PtS (space group P42/m) by PBEsol → formation energy -0.44 eV per atom [observed: PtS (cooperite, P42/mmc): formation enthalpy = -81.6 kJ/mol]
Cs3BAs2 (space group C2/c) by r2SCAN → formation energy -0.55 eV per atom
LaAlGe2 (space group P-3m1) by OFR2 (remark: doubtful: it includes the strain energy of another functional's geometry) → formation energy -0.62 eV per atom
ordered MgHfSb0.5As0.5 (space group Cmcm) by PET-OMat-S (machine-learned potential) → formation energy -0.45 eV per atom
KTlCl4 (space group I41/a) by PBEsol → formation energy -1.21 eV per atom
PdPtNi2Si4 (space group Pm) by PBEsol → formation energy -0.63 eV per atom
V2Pt3 (space group I4/mmm) by MACE-MPA-0 (machine-learned potential) → formation energy -0.53 eV per atom
Ca3Cu7ZnAg (space group R-3m) by MS-PBEl (remark: doubtful: it includes the strain energy of another functional's geometry) → formation energy -0.11 eV per atom
Pd2Au2AgCu2 (space group C2/m) by LDA (remark: doubtful: it includes the strain energy of another functional's geometry) → formation energy -0.06 eV per atom
ordered In0.8Ga0.2As0.4Sb0.6 (space group Imm2) by PET-OMat-S (machine-learned potential) → formation energy -0.14 eV per atom
Al11InP2Sb10 (space group Amm2) by r2SCAN → formation energy -0.30 eV per atom
RhTeBr (space group C2/m) by r2SCAN+D3(BJ)-ATM → formation energy -0.64 eV per atom